We ran r²SCAN on Cs2AgBAs2 in C2/m and found that its magnetization M is 0.00 μB/atom.

We ran r²SCAN on RbAu(IO3)4 in C2 and found that its magnetization M is 0.00 μB/atom.

We ran PBEsol on YCI in C2/m and found that its magnetization M is 0.00 μB/atom.

We ran r2SCAN+rVV10 on the yttrium ruthenium rhodium iodide Y2RuRhI in P6_3mc and found that its magnetization M is 0.00 μB/atom.

We ran r2SCAN+rVV10 on MnCl2 (manganese(II) chloride) in P4_2/mnm and found that its magnetization M is 0.00 μB/atom.

When MgSn4O2(BO3)2 in P-4 is calculated with r²SCAN, the magnetization M is 0.00 μB/atom.

When the hafnium rhenium ruthenium silicide Hf3ReRu2Si3 in Amm2 is calculated with r2SCAN+rVV10, the magnetization M is 0.00 μB/atom.

We ran r²SCAN on the thallium thulium uranium oxide Tl3TmU3O12 in R-3m (remark: 4f moments left out) and found that its magnetization M is 0.00 μB/atom.

We ran r2SCAN+rVV10 on the rubidium mercury cadmium bromide Rb2HgCdBr6 in Fm-3m and found that its magnetization M is 0.00 μB/atom.

We ran r²SCAN on the barium actinium silver oxide BaAcAgO3 in Imm2 and found that its magnetization M is 0.00 μB/atom.

We ran r²SCAN on the Ac-Hg-In-Ga compound Ac2Hg2InGa5 in P-4m2 and found that its magnetization M is 0.00 μB/atom.

When Mo2ReSiC in Cmcm is calculated with r²SCAN, the magnetization M is 0.00 μB/atom.